GeSe [No. 166] / r2SCAN+D4 / formation enthalpy -0.2 eV per atom [measured: GeSe (Pnma): formation enthalpy -50.3 kJ/mol (298.15 K, fluorine combustion calorimetry)]
Ag6Ge4Si6P12S [I-43m] / DFT-r2SCAN / formation enthalpy -0.1 eV per atom
Na2Fe4CrV5O16 [No. 20] / r2SCAN+U / formation enthalpy -2.2 eV per atom
Ga3B17N18 [No. 38] / DFT-HSE06 / formation enthalpy -1.1 eV per atom
SrTi(BO3)2 [R-3] / DFT-r2SCAN / formation enthalpy -3.1 eV per atom
Ga2GeTe [No. 115] / r2SCAN+rVV10 / formation enthalpy -0.2 eV per atom
Cs3KNa2Y2(O2)F10 [No. 15] / r2SCAN+rVV10 / formation enthalpy -3.3 eV per atom
LiAg2Sb [No. 139] / DFT-r2SCAN / formation enthalpy -0.2 eV per atom
YNiZnSi2 [No. 119] / DFT-PBEsol / formation enthalpy -0.7 eV per atom
Nb4MoSi2P [No. 140] / DFT-r2SCAN / formation enthalpy -0.7 eV per atom
TbYSe2 [No. 166] / DFT-r2SCAN / formation enthalpy -2.0 eV per atom
CdBe2Te3 [No. 36] / r2SCAN+rVV10 / formation enthalpy -0.5 eV per atom